Simulation summary

RPBE//rev-vdW-DF2 run on reaction Rh(CH2CHCHCH2)(Cp)* + O* → Rh(CH2CHCHCH)(Cp)* + OH* on Rh(100) (remark: an adsorbate's ring lies on the surface, and has nearly left its metal) finished: activation barrier with respect to the separately adsorbed reactants = 1.30 eV